Formula & Space group & System & Functional & Result \\
\hline
chalcopyrite AgInSe2 & I-42d & Sc substituting for Ag, 1 in 10 & DFT (r2SCAN) & unit-cell edge length a 6.153 Å; unit-cell parameter c 12.04 Å; average bond length at the dopant site (4 nearest neighbors) 2.621 Å; lattice volume change on a per-atom basis 1.497 % \\
monoclinic PtTaSe$_3$Te & Cm & - & r2SCAN+D3(BJ) & unit-cell edge length a 14.01 Å; unit-cell edge length b 3.640 Å; unit-cell parameter c 6.153 Å; lattice angle β of the conventional cell 115.8 degrees \\
Sr3SeTe2 & C2/m & S substituting for Se, 1 in 5 & DFT (r2SCAN) & unit-cell edge length a 8.035 Å; unit-cell edge length b 13.93 Å; unit-cell parameter c 4.616 Å; average bond length at the dopant site (6 nearest neighbors) 3.156 Å; lattice volume change on a per-atom basis -0.632 % \\
tetragonal Cu$_2$AgAu & P4/mmm & - & DFT (r2SCAN) & unit-cell edge length a 4.003 Å; unit-cell parameter c 3.613 Å \\
orthorhombic YK$_3$B$_2$O$_6$ & Pnnm & Al substituting for B, doped with 25% aluminum & hybrid DFT (HSE06) & unit-cell edge length a 6.912 Å; unit-cell edge length b 9.508 Å; unit-cell parameter c 5.644 Å; average bond length at the dopant site (3 nearest neighbors) 1.673 Å; lattice volume change on a per-atom basis 4.494 % \\
SnW2MoS8 & Pmm2 & As substituting for S (next to 1 Mo and 2 W), 1 in 16 & r2SCAN+D3(BJ) & unit-cell edge length a 3.276 Å; unit-cell edge length b 12.05 Å; unit-cell parameter c 5.847 Å; average bond length at the dopant site (3 nearest neighbors) 2.553 Å; lattice volume change on a per-atom basis -0.138 % \\
SnPd$_2$Pt$_2$ & - & (100) thin film, thickness ≈ 9 Å, indexed as {100} in the underlying tetragonal cell & DFT-PBEsol & unit-cell edge length a 4.042 Å; unit-cell edge length b 6.201 Å; ⟨d$_{NN}$⟩ 2.696 Å; z$_{max}$ − z$_{min}$ of the atomic positions 8.318 Å \\
η2-CuAl & C2/m & Hg substituting for Al (next to 5 Al and 6 Cu), site fraction 1/15 & DFT (r2SCAN) & unit-cell edge length a 12.05 Å; unit-cell edge length b 4.076 Å; unit-cell parameter c 6.909 Å; average bond length at the dopant site (11 nearest neighbors) 2.794 Å; lattice volume change on a per-atom basis 1.479 % \\
monoclinic WNiLaNaO$_6$ & P2$_1$/m & - & DFT (r2SCAN) & unit-cell edge length a 5.516 Å; unit-cell edge length b 5.488 Å; unit-cell parameter c 7.823 Å \\
tetragonal MgLi$_2$GeTe$_4$ & I$\bar{4}$ & Br substituting for Te, site fraction 1/16 & hybrid DFT (HSE06) & unit-cell edge length a 6.413 Å; unit-cell parameter c 12.23 Å; average bond length at the dopant site (4 nearest neighbors) 2.749 Å; lattice volume change on a per-atom basis 0.311 % \\
Sn5S8Se2 & P-3m1 & Cl substituting for S (site 3 of 4), 1 in 24 & r2SCAN+D3(BJ) & unit-cell edge length a 3.702 Å; unit-cell parameter c 30.10 Å; average bond length at the dopant site (3 nearest neighbors) 2.762 Å; lattice volume change on a per-atom basis 0.751 % \\
monoclinic Pt$_8$YLa$_3$ & Cm & Ni substituting for Pt (site 1 of 4), site fraction 1/24 & DFT (r2SCAN) & unit-cell edge length a 9.533 Å; unit-cell edge length b 5.502 Å; unit-cell parameter c 9.460 Å; average bond length at the dopant site (6 nearest neighbors) 2.627 Å; lattice volume change on a per-atom basis -0.716 % \\
monoclinic Y$_2$Si$_2$O$_7$ & P2$_1$/m & W substituting for Y, site fraction 1/8 & hybrid DFT (HSE06) & unit-cell edge length a 5.026 Å; unit-cell edge length b 8.025 Å; unit-cell parameter c 7.304 Å; lattice volume change on a per-atom basis -1.460 % \\
PdNi2Se2 & C2/m & Mg substituting for Ni, 1 in 16 & DFT (r2SCAN) & unit-cell edge length a 12.00 Å; unit-cell edge length b 10.51 Å; unit-cell parameter c 5.725 Å; average bond length at the dopant site (9 nearest neighbors) 2.707 Å; lattice volume change on a per-atom basis 1.528 % \\
famatinite-type Cu$_3$AsSe$_4$ & - & Be substituting for Cu (site 1 of 2), site fraction 1/12 & DFT (r2SCAN) & unit-cell edge length a 5.550 Å; unit-cell parameter c 11.08 Å; average bond length at the dopant site (4 nearest neighbors) 2.250 Å; lattice volume change on a per-atom basis -0.407 % \\
tetragonal BiInPt$_5$ & P4/mmm & Sn substituting for Bi, site fraction 1/4 & DFT (r2SCAN) & unit-cell edge length a 4.014 Å; unit-cell parameter c 7.822 Å; average bond length at the dopant site (8 nearest neighbors) 2.742 Å; lattice volume change on a per-atom basis -0.955 % \\
rhombohedral Ti$_3$La$_4$O$_{12}$ & R$\bar{3}$ & Cd substituting for Ti (site 2 of 2), site fraction 1/6 & hybrid DFT (HSE06) & unit-cell edge length a 5.594 Å; unit-cell parameter c 26.31 Å; average bond length at the dopant site (6 nearest neighbors) 2.227 Å; lattice volume change on a per-atom basis 2.374 % \\
orthorhombic Sn$_3$AlCu$_4$La$_2$ & C222 & Ga substituting for Sn (4-fold site), site fraction 1/9 & DFT (r2SCAN) & unit-cell edge length a 6.207 Å; unit-cell edge length b 6.204 Å; unit-cell parameter c 10.60 Å; average bond length at the dopant site (4 nearest neighbors) 2.475 Å; lattice volume change on a per-atom basis -1.180 % \\
monoclinic Pt$_5$Ta & C2/m & - & DFT (r2SCAN) & unit-cell edge length a 8.987 Å; unit-cell edge length b 3.900 Å; unit-cell parameter c 5.625 Å; ρ 20.62 g/cc; ⟨d$_{NN}$⟩ 2.741 Å; lattice angle β of the conventional cell 109.2 degrees \\
hexagonal Sn$_2$Rh$_3$Ca & P6mm & Ta substituting for Ca, site fraction 1/6 & DFT (r2SCAN) & unit-cell edge length a 5.727 Å; unit-cell parameter c 4.174 Å; average bond length at the dopant site (6 nearest neighbors) 2.698 Å; lattice volume change on a per-atom basis -0.760 % \\
rhombohedral Ti$_8$C$_5$ & R$\bar{3}$m & Cl substituting for C (site 2 of 3), doped with 20% chlorine & DFT (r2SCAN) & unit-cell edge length a 6.294 Å; unit-cell parameter c 15.04 Å; average bond length at the dopant site (6 nearest neighbors) 2.342 Å; lattice volume change on a per-atom basis 7.094 % \\
ThSi2-type YSi$_2$ & I4$_1$/amd & Sb substituting for Si, site fraction 1/36 & DFT (r2SCAN) & unit-cell edge length a 3.961 Å; unit-cell parameter c 14.94 Å; average bond length at the dopant site (3 nearest neighbors) 2.656 Å; lattice volume change on a per-atom basis 1.879 % \\
CuGaBr4 & I-4 & Sn substituting for Ga, 12.5% Sn & hybrid DFT (HSE06) & unit-cell edge length a 6.121 Å; unit-cell parameter c 10.64 Å; average bond length at the dopant site (4 nearest neighbors) 2.650 Å; lattice volume change on a per-atom basis 2.001 % \\
rhombohedral Co$_7$Nb$_3$Ta$_3$ & R3m & - & DFT (r2SCAN) & unit-cell edge length a 4.833 Å; unit-cell parameter c 25.91 Å \\